Simulation summary

r²SCAN+rVV10 gives Sr2Mg12Ag7 [P-6] a crystallographic density Dx of 4.34 g/cc, an energy above the convex hull of competing phases of 40 meV/atom, a crystal binding energy relative to isolated atoms of 2.42 eV/atom and a N(EF) of 0.44 per eV per atom.
LDA gives AlTa11N12 [R32] a crystallographic density Dx of 14.63 g/cc, an energy above the convex hull of competing phases of 128 meV/atom and a N(EF) of 0.38 per eV per atom.
r²SCAN+rVV10 gives ScIn2S4 [C2/m] a crystallographic density Dx of 4.21 g/cc, an energy above the convex hull of competing phases of 62 meV/atom and a crystal binding energy relative to isolated atoms of 4.31 eV/atom.
r²SCAN+rVV10 predicts that Pd3Pt4Al [I4/mmm] has a crystallographic density Dx of 15.94 g/cc, an energy above the convex hull of competing phases of 3 meV/atom, a crystal binding energy relative to isolated atoms of 5.57 eV/atom and a N(EF) of 1.08 per eV per atom.
r²SCAN+rVV10 predicts that Cd2SbI [I-42d] has a crystallographic density Dx of 5.29 g/cc, an energy above the convex hull of competing phases of 47 meV/atom and a crystal binding energy relative to isolated atoms of 1.98 eV/atom.
r²SCANh gives Mg32BC15 [Im-3m] a crystallographic density Dx of 2.50 g/cc and an energy above the convex hull of competing phases of 203 meV/atom.
r2SCAN predicts that Dy2NiIr [P2_1/m] has a crystallographic density Dx of 11.70 g/cc, an energy above the convex hull of competing phases of 17 meV/atom and a N(EF) of 0.48 per eV per atom.
rev-vdW-DF2 gives Ca4S3 [R-3m] a crystallographic density Dx of 2.39 g/cc, an energy above the convex hull of competing phases of 42 meV/atom and a N(EF) of 0.24 per eV per atom.
r2SCAN predicts that Pt2GeBi3 [P2_1] has a crystallographic density Dx of 12.62 g/cc, an energy above the convex hull of competing phases of 81 meV/atom, a crystal binding energy relative to isolated atoms of 3.90 eV/atom and a N(EF) of 0.54 per eV per atom.
r2SCAN predicts that Ni15O16 [R-3m] has a crystallographic density Dx of 6.65 g/cc, an energy above the convex hull of competing phases of 30 meV/atom, a crystal binding energy relative to isolated atoms of 4.85 eV/atom and a N(EF) of 0.26 per eV per atom.
r²SCAN+rVV10 gives NbCoSi [Pnma] a crystallographic density Dx of 7.60 g/cc, a crystal binding energy relative to isolated atoms of 6.23 eV/atom and a N(EF) of 0.249 per eV per atom.
r2SCAN gives holmium tin oxide (Ho2Sn2O7) [Fd-3m] a crystallographic density Dx of 8.13 g/cc and an energy above the convex hull of competing phases of -59 meV/atom.
PBEsol gives SrNi4As2 [R-3m] a crystallographic density Dx of 7.38 g/cc, an energy above the convex hull of competing phases of 26 meV/atom and a N(EF) of 0.66 per eV per atom.
r2SCAN predicts that SrAl2O4 [Pnma] has a crystallographic density Dx of 4.80 g/cc, an energy above the convex hull of competing phases of 162 meV/atom and a crystal binding energy relative to isolated atoms of 6.07 eV/atom.
r2SCAN gives HfTeO5 [C2/c] a crystallographic density Dx of 7.34 g/cc, an energy above the convex hull of competing phases of -24 meV/atom and a crystal binding energy relative to isolated atoms of 5.45 eV/atom.
HSE06 gives Y16Mo15O48Te [P-1] a crystallographic density Dx of 6.37 g/cc.
r²SCAN+rVV10 gives Bi2AsS2 [C2/m] a crystallographic density Dx of 7.17 g/cc, an energy above the convex hull of competing phases of 15 meV/atom and a crystal binding energy relative to isolated atoms of 3.14 eV/atom.
r2SCAN gives Y2ScPt [Pnma] a crystallographic density Dx of 6.72 g/cc, an energy above the convex hull of competing phases of 53 meV/atom, a crystal binding energy relative to isolated atoms of 5.23 eV/atom and a N(EF) of 1.04 per eV per atom.
r2SCAN predicts that Y7Ru2Te2 [Imm2] has a crystallographic density Dx of 6.04 g/cc, an energy above the convex hull of competing phases of 2 meV/atom, a crystal binding energy relative to isolated atoms of 4.96 eV/atom and a N(EF) of 0.52 per eV per atom.
r2SCAN predicts that WSiO5 [Cc] has a crystallographic density Dx of 5.46 g/cc, an energy above the convex hull of competing phases of 46 meV/atom and a crystal binding energy relative to isolated atoms of 6.40 eV/atom.
r2SCAN predicts that Hf3TaRu4 [P4/mmm] has a crystallographic density Dx of 14.07 g/cc, an energy above the convex hull of competing phases of 22 meV/atom, a crystal binding energy relative to isolated atoms of 7.26 eV/atom and a N(EF) of 0.45 per eV per atom.
r2SCAN predicts that TmBiO3 [Ibca] has a crystallographic density Dx of 9.10 g/cc and an energy above the convex hull of competing phases of 78 meV/atom.
r2SCAN predicts that BiZn2VO6 [P-1] has a crystallographic density Dx of 6.22 g/cc, an energy above the convex hull of competing phases of 3 meV/atom and a crystal binding energy relative to isolated atoms of 4.62 eV/atom.
PBE0 predicts that Ba17Ca9PdO27 [Cm] has a crystallographic density Dx of 5.45 g/cc and an energy above the convex hull of competing phases of 116 meV/atom.